Simulation summary

MS-PBEl predicts that the (110) surface of TiTaWAl in P4mm (9.2 Å film) has a calculated E_gap of 0.0 eV.